- fluorinated α-Al2O3(0001), with 15.3 bridging F per nm², recoil ejection of F from the surface, kick along the outward normal to the F atom, which has 2 F-Al bonds to the surface and is outermost, 1.37 nm² cell at 0 K: RPBE on r²SCAN geometries (remark: not checked against measurements) energy required to fully detach neutral F without re-optimisation of any atomic positions 7.18 eV
- breakdown of CCHCHCCHCC already adsorbed on ruthenium (10-15) into CHCHC* and CCHCC*: r²SCAN+rVV10//rev-vdW-DF2 (remark: the same calculation in rev-vdW-DF2 missed its lab check) forward barrier E<sub>a</sub>,fwd, referenced to the adsorbed reactant 1.27 eV
- α-molybdenum ditelluride, F interstitial, with the pure elements as reservoirs: rev-vdW-DF2 with HSE06 band edges (remark: a lower state may be missing; not checked against measurements) defect formation energy at mid-gap -1.96 eV, equilibrium charge state for a mid-gap Fermi level -1 e
- N–Kr pair (neutral atoms, isolated), lowest electronic state found, relative to the separate atoms: scalar-relativistic CCSD(T) (remark: not checked against measurements) interaction energy at a separation of 2.8 Å 0.141 eV, interaction energy at a separation of 3 Å 0.060 eV, interaction energy at a separation of 3.25 Å 0.017 eV
- β-Ga2O3 (C2/m) with H on 1.11% of the O sites (6.3×10²⁰ cm⁻³), periodic array of neutral dopants, site beside 3 Ga (1 of them tetrahedral), at the undoped r2SCAN lattice, site symmetry m, no spin-orbit coupling: TASK on r²SCAN geometries (remark: the same calculation in HSE06 missed its lab check; another form is close in energy, and other methods may prefer it) theoretical band-gap change ΔE<sub>g</sub> for jellium electron doping of the pure host to the same carrier concentration -0.024 eV, upward shift of the absorption onset energy (pristine host, same electron density, uniform neutralising background) 0.761 eV, optical effective mass of the undoped host with the same number of electrons added in a jellium background 0.405 m_0, unscreened plasma energy ħω_p of the undoped host at the same electron density in jellium 1.47 eV
- InGaZnO<sub>4</sub> with an amorphous structure, H atom (neighbours Zn at 1.67 Å (which has 2 O), Zn at 1.75 Å (4 O); nearest O at 2.66 and 2.82 Å; H at 1.80 Å) at an O vacancy holding two H (charge +1; as two H on metals; the missing O was bonded to 1 Ga and 2 Zn; nearest metals Zn at 1.7 Å, Zn at 2.6 Å, Ga at 3.5 Å, Zn at 3.5 Å and Zn at 3.5 Å): r2SCAN (remark: a learned potential made the glass; this form is never the stable one in HSE06) isotropic hyperfine constant A<sub>iso</sub> of ¹H 474 MHz, principal value of A(¹H) with the smallest magnitude 469 MHz, middle eigenvalue of the ¹H hyperfine matrix (ordered by magnitude) 472 MHz, strongest principal hyperfine coupling to the hydrogen-1 nucleus 480 MHz
- SiF4 adsorbed on bare cubic TaN(100), distorted, coverage 0.65 per nm², intact: r²SCAN+rVV10 in VASP (remark: this method missed its lab check; may be in another magnetic state; partly dissociated, with a bond stretched by over 18%; the thin slab distorts; the surface is metastable, as it has a lower form) energy of adsorption, negative when adsorption is favorable -2.07 eV
- Ge(001) surface with a 2×1 surface unit cell and H termination, reaction SiHSiH3(g) + H* → SiH2(SiH3)* (insertion in a surface bond) at a surface Ge atom, 2.56 nm² cell: r²SCAN+rVV10 (remark: a structure isn't fully relaxed) zero-point vibrational contribution to the energy of reaction, with the separated reactants as the zero of energy and the product as the final state 0.12 eV
- gas-phase reaction [AlH2(NMe2)]2 → 2 AlH2(NMe2): ωB97M-V//PBE0-D3(BJ) (remark: not checked against measurements) enthalpy change of dissociation at 298 K 228.9 kJ mol⁻¹, reaction free energy at 298 K and 1 bar 172 kJ mol⁻¹, reaction free energy at 500 K and 1 bar 132 kJ mol⁻¹, reaction free energy at 700 K and 1 bar 94 kJ mol⁻¹
- gas-phase reaction Sn(NEtMe)2 → Sn(NHMe)(NEtMe) + C2H4: ωB97M(2)//PBE0-D3(BJ) (remark: not checked against measurements) reaction enthalpy ΔH<sub>r</sub> at T = 298 K 74.2 kJ mol⁻¹
- *OSiO → *SiO + *O on the Al/Rh-terminated RhAl(110) facet: optB88-vdW//rev-vdW-DF2 (remark: the same calculation in rev-vdW-DF2 missed its lab check) forward barrier E<sub>a</sub>,fwd, referenced to the adsorbed reactant 0.94 eV
- fluorinated MgO(111), with 13.1 bridging F per nm², recoil ejection of MgF from the surface, kick along the outward normal to the group MgF as a whole with ligands that it shared with its neighbours, which has 3 Mg-O, 2 Mg-F and 2 F-Mg bonds to the surface and whose Mg lies 0.96 Å below the highest atom, 0.91 nm² cell at 0 K: r2SCAN mean Bader charge on the bonded F neighbors before the kick -0.86 e, mean Bader charge on the bonded Mg neighbors before the kick 1.68 e, mean Bader charge on the bonded O neighbors before the kick -1.66 e
- tantalum (Im-3m), freestanding (110) thin film (t = 0.47 nm), 2 atomic layers: PBEsol on rescaled r²SCAN geometries (remark: not checked against measurements) formation energy per atom relative to the parent bulk crystal at 0 K 1.247 eV per atom, effective surface energy γ<sub>eff</sub> at 0 K (excess energy per nominal area) 2.62 J/m^2
- HCO adsorbed on the Mo (321) facet: rev-vdW-DF2 (remark: this method missed its lab check) ΔE<sub>f</sub> (vs. CH<sub>4</sub>(g), H<sub>2</sub>O(g), H<sub>2</sub>(g)) 0.19 eV
- one Au atom on free-standing monolayer h-BN with a six-atom hole (one ring) whose 6 rim atoms each carry one H: r²SCAN+rVV10 (remark: not checked against measurements) through-sheet diffusion barrier from where the atom lands 0.72 eV
- aqueous cleavage of the Hf-O bond of Hf(OH)3-OY(OH)2(H2O) (a cluster model of doped or mixed HfO2) by HF, 3 further explicit waters, etchant at 1 mol/L, a path on which the metal first binds the new group: ωB97M-V/SMD//B3LYP-D4 (remark: this method missed its lab check; includes the metal's uptake of water; the metal may hold too few waters; forms with a further bridge, which can be much lower, were left out) Gibbs free energy of the reactant complex relative to the separated reactants at 25 °C -112.6 kJ mol⁻¹, ΔG<sub>TS1</sub> relative to the sum of the isolated reactants (Hf–F bond making, T = 25 °C) -91.7 kJ mol⁻¹, ΔG(INT) relative to isolated reactants (bond unbroken, new metal-bound group other than H₂O, T = 25 °C) -154.3 kJ mol⁻¹, ΔG<sub>TS2</sub> relative to the free reactants (Hf-O breaking, T = 25 °C) -91.8 kJ mol⁻¹, Gibbs free energy of the product complex relative to the separated reactants at 25 °C -121.3 kJ mol⁻¹
- hydrogenated amorphous silicon nitride (SiN:H) with 20% H (modelled as Si44N62H26), reaction Si-H + HF → Si-F + H2 of one molecule with one Si-H bond, at one 1.48 Å bond picked for a low transition state, with the attacked Si bonded to H at 1.48, N at 1.71, N at 1.76 and N at 1.79 Å, and the leaving H to 1 Si, in the product: r²SCAN+rVV10 (remark: the glass is a bond-switching model) r(Si_attacked–F_molecule) 1.64 angstrom
- wurtzite cadmium selenide, Si atom occupying a Se lattice site, with the pure elements as reservoirs: rev-vdW-DF2 with HSE06 band edges (remark: not checked against measurements) defect formation energy at mid-gap 3.77 eV, equilibrium charge state for a mid-gap Fermi level 0.00 e
- an isolated pair of neutral Mg and Ba atoms, lowest electronic state found, head-on collision, by centre-of-mass energy: scalar-relativistic PBE0 (remark: not checked against measurements) distance of closest approach at 1 eV 2.728 angstrom, distance of closest approach at 3 eV 2.245 angstrom, distance of closest approach at 10 eV 1.800 angstrom, distance of closest approach at 30 eV 1.447 angstrom, distance of closest approach at 100 eV 1.066 angstrom, distance of closest approach at 300 eV 0.786 angstrom
- non-crystalline In–Ga–Zn oxide with [In]:[Ga]:[Zn] = 2:1:2, Ga atom (with a share of the trapped electrons; neighbours O at 1.86, 1.93 and 1.96 Å; nearest metal In at 2.70 Å; 1.8 Å from the defect) at an O vacancy (charge 0; the missing O was bonded to 3 In and 1 Ga; nearest metals Ga at 1.8 Å, In at 2.0 Å, In at 2.4 Å, In at 2.5 Å and Ga at 3.5 Å): r2SCAN (remark: not checked against measurements; a learned potential made the glass; with the core hole its sign may differ) Ga 1s XPS binding energy shift (initial-state approximation) referenced to the mean of all Ga sites in the defect-free film 0.48 eV, initial-state ΔBE(Ga 1s) vs. the same atom without the defect 0.36 eV
- single Ir adatom at an A-type step on Ir(111) with Ru in every other edge site: transition-state theory on r²SCAN+rVV10 with PBEsol's prefactor (remark: this method missed its lab check on barriers; the slab's magnetism may be an artefact; the added element's arrangement is assumed; the prefactor is assumed, and may be tenfold off) single-path rate of adatom descent at the step via atomic exchange at 25 °C 2.1e+09 s⁻¹, single-path rate of adatom descent at the step via atomic exchange at 100 °C 9.1e+09 s⁻¹, single-path rate of adatom descent at the step via atomic exchange at 250 °C 4.8e+10 s⁻¹, single-path rate of adatom descent at the step via atomic exchange at 400 °C 1.2e+11 s⁻¹
- clean (110) face of SnO<sub>2</sub> in the rutile structure, Cl atom (bonded to Sn of the surface) of the adsorbed product of the step MoO2Cl2 → MoO2Cl* + Cl*, coverage 0.78 per nm²: HSE06 ΔSCF on r²SCAN+rVV10 geometries (remark: its lab check passed, but had no case like this; the product may have lower forms) Cl 2p3/2 core-level binding energy (CLBE, from the surface's pre-adsorption vacuum level, aligned to one measured peak) 204.26 eV
- amorphous In-Zn oxide (In:Zn = 1:1), In atom (bonded to 6 O at 2.08 to 2.30 Å), defect-free, quenched sample 3: HSE06 on r²SCAN geometries (remark: such values missed their lab check, which had only other elements; a learned potential made the glass) quadrupole coupling constant C_Q of ¹¹⁵In -200 MHz
- silicon (Fd-3m), Nb_Si at the vacancy-type Frank partial, Burgers vector 1/3⟨111⟩, line along ⟨110⟩, fault plane (111), core structure: 5/7 ring, with every atom fourfold, one defect per 15.4 Å of line: HSE06 on r²SCAN geometries (remark: not checked against measurements) most stable charge state at the dislocation core with the Fermi level at mid-gap 0.00 e, ground-state charge of the defect in bulk material away from the dislocation, E<sub>F</sub> at the middle of the band gap 0.00 e, ε(+1/0) − E<sub>VBM</sub>,bulk at the core 0.29 eV, charge transition level ε(+1/0) in the bulk, relative to the VBM 0.40 eV, charge transition level ε(0/-1) in the bulk, relative to the VBM 0.66 eV